DFT results

Q: What does r2SCAN+rVV10 give for O-deficient, Y-doped monoclinic ZrO2 (P21/c), 6.25% of cation sites holding Y and 1.56% of O sites empty for charge neutrality (0 GPa, Zr30Y2O63 quasirandom supercell, single configuration)?
A: The effective coordination number of Y is 6.8, the mean bond length of Y is 2.270 Å, the effective coordination number of Zr is 6.6, the mean bond length of Zr is 2.139 Å, the effective coordination number of O is 3.4 and the mean bond length of O is 2.145 Å.

Task: estimate the r2SCAN+rVV10 result for monoclinic (P21/c) ZrO2 with Y on 3.12% of the cation sites, Ga on 3.12% of the cation sites and compensating vacancies on 1.56% of the O sites (stress-free, one quasi-random Zr30YGaO63 cell).
Answer: effective coordination number of Y 6.8, mean bond length of Y 2.256 Å, effective coordination number of Zr 6.6, mean bond length of Zr 2.139 Å, effective coordination number of Ga 4.5 and mean bond length of Ga 1.954 Å

Task: estimate the r2SCAN+rVV10 result for P21/c monoclinic Hf0.5Zr0.5O2 with 6.25% Y and 3.12% Ce cation-site substitution and 1.56% compensating O-site vacancies (0 GPa, Zr15Hf14Y2CeO63 quasirandom supercell, single configuration).
Answer: effective coordination number of Y 6.7, mean bond length of Y 2.263 Å, effective coordination number of Hf 6.5, mean bond length of Hf 2.120 Å, effective coordination number of Zr 6.7 and mean bond length of Zr 2.143 Å

Task: estimate the r2SCAN+rVV10 result for vacancy-compensated Y-doped Pca2₁ HfO2, Y on 6.25% of cation sites and vacancies on 1.56% of O sites ((111) film, -2% biaxial strain, one Hf30Y2O63 SQS).
Answer: effective coordination number of Y 6.4, mean bond length of Y 2.238 Å, effective coordination number of Hf 6.7, mean bond length of Hf 2.115 Å, effective coordination number of O 3.4 and mean bond length of O 2.119 Å

Task: estimate the r2SCAN+rVV10 result for yttrium-doped tetragonal ZrO2 (space group P42/nmc) with Y on 6.25% of its cation sites and compensating vacancies on 1.56% of its O sites (film constrained in plane to the (111) net of the polar phase, biaxially strained by +1%, own lowest-energy orientation, alloy modeled by one Zr30Y2O63 SQS).
Answer: effective coordination number of Y 7.6, mean bond length of Y 2.321 Å, effective coordination number of Zr 6.5, mean bond length of Zr 2.153 Å, effective coordination number of O 3.3 and mean bond length of O 2.162 Å

Q: What does r2SCAN+rVV10 give for tetragonal (P42/nmc) Hf0.5Zr0.5O2 co-doped with Y on 12.5% and Ge on 6.25% of the cation sites, with compensating vacancies on 3.12% of the O sites (0 GPa, Hf13Zr13Y4Ge2O62 quasirandom supercell, single configuration) (remark: the tetragonal cell is distorted, and is tetragonal only on average)?
A: The effective coordination number of Y is 7.3, the mean bond length of Y is 2.307 Å, the effective coordination number of Hf is 6.7, the mean bond length of Hf is 2.141 Å, the effective coordination number of Zr is 6.5 and the mean bond length of Zr is 2.146 Å.

Task: estimate the r2SCAN+rVV10 result for tetragonal (P42/nmc) ZrO2 with Y on 6.25% of the cation sites, Sc on 6.25% of the cation sites and compensating vacancies on 3.12% of the O sites (stress-free, one quasi-random Zr28Y2Sc2O62 cell).
Answer: effective coordination number of Y 7.9, mean bond length of Y 2.319 Å, effective coordination number of Zr 6.9, mean bond length of Zr 2.158 Å, effective coordination number of Sc 6.3 and mean bond length of Sc 2.161 Å

Q: What does r2SCAN+rVV10 give for polar orthorhombic ZrO2 (space group Pca2_1) with 6.25% of the cations replaced by Y and 6.25% by Ta (film constrained in plane to the (001) net of the polar phase, biaxially strained by 0%, own lowest-energy orientation, alloy modeled by one Zr28Y2Ta2O64 SQS)?
A: The effective coordination number of Y is 6.8, the mean bond length of Y is 2.263 Å, the effective coordination number of Zr is 6.7, the mean bond length of Zr is 2.146 Å, the effective coordination number of Ta is 6.6 and the mean bond length of Ta is 2.045 Å.

Task: estimate the r2SCAN+rVV10 result for non-polar orthorhombic (Pbcn) Hf0.5Zr0.5O2 with Y on 6.25% of the cation sites and F on 3.12% of the anion sites (stress-free, one quasi-random Hf15Zr15Y2O62F2 cell).
Answer: effective coordination number of Y 5.9, mean bond length of Y 2.228 Å, effective coordination number of Hf 5.8, mean bond length of Hf 2.082 Å, effective coordination number of Zr 5.7 and mean bond length of Zr 2.093 Å

Task: estimate the r2SCAN+rVV10 result for antipolar orthorhombic (Pbca) ZrO2 with Y on 12.5% of the cation sites and Nb on 12.5% of the cation sites (stress-free, one quasi-random Zr24Y4Nb4O64 cell).
Answer: effective coordination number of Y 6.8, mean bond length of Y 2.261 Å, effective coordination number of Zr 6.8, mean bond length of Zr 2.150 Å, effective coordination number of Nb 6.6 and mean bond length of Nb 2.048 Å

Q: What does r2SCAN+rVV10 give for yttrium-doped tetragonal Hf0.5Zr0.5O2 (space group P42/nmc) with Y on 12.5% of its cation sites and compensating vacancies on 3.12% of its O sites (0 GPa, Hf14Zr14Y4O62 quasirandom supercell, single configuration)?
A: The effective coordination number of Y is 7.8, the mean bond length of Y is 2.323 Å, the effective coordination number of Hf is 6.6, the mean bond length of Hf is 2.134 Å, the effective coordination number of Zr is 6.9 and the mean bond length of Zr is 2.161 Å.

Task: estimate the r2SCAN+rVV10 result for the P21/c monoclinic phase of ZrO2 with Y dopants on 6.25% of cation sites and Nb co-dopants on 6.25% (film constrained in plane to the (001) net of the polar phase, biaxially strained by 0%, own lowest-energy orientation, alloy modeled by one Zr28Y2Nb2O64 SQS).
Answer: effective coordination number of Y 6.8, mean bond length of Y 2.252 Å, effective coordination number of Zr 6.7, mean bond length of Zr 2.141 Å, effective coordination number of Nb 6.4 and mean bond length of Nb 2.044 Å